## Nb₈PdGe₂Sb₄ in I4̄2m, No. 121
r²SCAN results
germanium 4p occupation number per atom: 2.8
Ge 4p-band center vs. E_F (occupied states): -4.50 eV
antimony 5s occupation number per atom: 1.4
Sb 5s-band center vs. E_F (occupied states): -10.70 eV
antimony 5p occupation number per atom: 3.4
Sb 5p-band center vs. E_F (occupied states): -4.14 eV